Calculated properties

At the DFT-r2SCAN level, a neutral N vacancy in orthorhombic BeSiN<sub>2</sub> shows a vacancy-induced change in total magnetic moment of 1 μB.
According to DFT-r2SCAN, a (111)-oriented Au<sub>3</sub>Cu<sub>4</sub>PbO<sub>12</sub> surface (Im-3, No. 204) has a surface energy of 1.22 J m⁻².